r2SCAN+SOC gives Hf₂B₃ (space group #63) an electronic density of states near the Fermi level (within about 0.4 eV) of 0.278 states/eV per atom. HSE06 gives a gold-on-magnesium substitution in CdMgSSe (space group #123) (1-in-8 replacement) an electronic density of states near the Fermi level (within about 0.4 eV) of 0.093 states/eV per atom. r2SCAN+rVV10 predicts that an aluminum-on-platinum substitution in PtRhSi (space group #216) (1-in-8 replacement) has an electronic density of states near the Fermi level (within about 0.4 eV) of 0.239 states/eV per atom. WC predicts that a neutral vacancy on the tantalum sublattice in Ru₅MoW₂Ta₂ (space group #10) (30 atoms per supercell) has an electronic density of states near the Fermi level (within about 0.4 eV) of 0.546 states/eV per atom. optPBE-vdW predicts that a sodium-on-molybdenum substitution in MoP (space group #156) (1-in-18 replacement) has an electronic density of states near the Fermi level (within about 0.4 eV) of 0.418 states/eV per atom. HSE06 gives a neutral interstitial nitrogen atom in PtRh₃ (space group #221) (32 atoms per supercell) an electronic density of states near the Fermi level (within about 0.4 eV) of 1.098 states/eV per atom. PBEsol gives a cadmium-on-calcium substitution in Al₄Ni₂ScCa (space group #38) (1-in-4 replacement) an electronic density of states near the Fermi level (within about 0.4 eV) of 0.477 states/eV per atom. vdW-DF2 gives Sn₂Al₂Ba (space group #139) an electronic density of states near the Fermi level (within about 0.4 eV) of 0.357 states/eV per atom. optB88-vdW gives a neutral Au vacancy in Nb3Au (space group Pm-3n) (32-atom cell) (remark: doubtful: the average over energy may be far from the value at the Fermi level itself, and can even change the other way) an electronic density of states near the Fermi level (within about 0.4 eV) of 1.177 states/eV per atom. optB86b-vdW gives Rh₂Co₃SrP₂ (space group #8) an electronic density of states near the Fermi level (within about 0.4 eV) of 1.003 states/eV per atom. PBEsol predicts that an aluminum-on-iron substitution (site 1 of 3) in PdFe₃Ti₄ (space group #123) (1-in-12 replacement) has an electronic density of states near the Fermi level (within about 0.4 eV) of 0.901 states/eV per atom, a spin polarisation near the Fermi level of 16.90 %, a M_tot per cell of 2.268 Bohr magnetons and a maximum site-projected spin moment of 0.592 Bohr magnetons. rev-vdW-DF2 gives Pd₅ScS (space group #123) an electronic density of states near the Fermi level (within about 0.4 eV) of 0.430 states/eV per atom. r2SCAN gives an iridium-on-cobalt substitution (3-fold site) in Co₅B₂Si (space group #69) (1-in-20 replacement) an electronic density of states near the Fermi level (within about 0.4 eV) of 0.482 states/eV per atom, a spin polarisation near the Fermi level of -25.96 %, a M_tot per cell of 21.31 Bohr magnetons and a maximum site-projected spin moment of 1.311 Bohr magnetons. HSE06 gives Al₃TiN₄ (space group #139) an electronic density of states near the Fermi level (within about 0.4 eV) of 0.221 states/eV per atom. PBEsol gives ZrNbCN (space group P3m1) an electronic density of states near the Fermi level (within about 0.4 eV) of 0.289 states/eV per atom, a Voigt–Reuss–Hill shear modulus of 154.4 GPa, a polycrystalline Young's modulus (Hill) of 389.6 GPa, a second-order elastic constant C11 of 487.5 GPa, a second-order elastic constant C12 of 169.1 GPa and a second-order elastic constant C13 of 147.3 GPa. HSE06 predicts that Sn substituting for Pt in PtMn (space group P4/mmm) (1 in 16) (remark: doubtful: the run may have ended in a false, metastable or unconverged electronic or spin state) has an electronic density of states near the Fermi level (within about 0.4 eV) of 0.255 states/eV per atom and a maximum site-projected spin moment of 4.408 Bohr magnetons. PBEsol gives an yttrium-on-strontium substitution in PtSr₃ (space group #149) (1-in-18 replacement) an electronic density of states near the Fermi level (within about 0.4 eV) of 0.653 states/eV per atom. PBEsol predicts that S substituting for P in HgSbP (space group P3m1) (1 in 24) has an electronic density of states near the Fermi level (within about 0.4 eV) of 0.331 states/eV per atom. PBEsol predicts that a phosphorus-on-nitrogen substitution in antiperovskite Cu₃PdN (1-in-7 replacement) has an electronic density of states near the Fermi level (within about 0.4 eV) of 0.133 states/eV per atom. r2SCAN gives La₆As₂SbBiP₂ (space group #12) an electronic density of states near the Fermi level (within about 0.4 eV) of 0.107 states/eV per atom and a mixing energy relative to La₆As₂SbBi₃ and La₆As₂SbP₃ in the C2/m structure of 37.22 meV per atom. HSE12s predicts that Hf substituting for V in AlB2-type VB2 (space group P6/mmm) (1 in 8) has an electronic density of states near the Fermi level (within about 0.4 eV) of 0.286 states/eV per atom. PBEsol gives PtCo₆Ir (space group #47) an electronic density of states near the Fermi level (within about 0.4 eV) of 1.259 states/eV per atom, a spin polarisation near the Fermi level of -35.61 % and a maximum site-projected spin moment of 1.770 Bohr magnetons. PBEsol predicts that a neutral vacancy on the iron sublattice (site 3 of 4) in rhombohedral Fe₁₇Y₂N₃ (44 atoms per supercell) has an electronic density of states near the Fermi level (within about 0.4 eV) of 0.981 states/eV per atom, a spin polarisation near the Fermi level of -7.32 %, a M_tot per cell of 69.04 Bohr magnetons and a maximum site-projected spin moment of 2.543 Bohr magnetons. PBEsol predicts that a gold-on-copper substitution (next to 7 La and 2 Ru) in Cu₃RuLa₄ (space group #25) (1-in-12 replacement) has an electronic density of states near the Fermi level (within about 0.4 eV) of 0.861 states/eV per atom.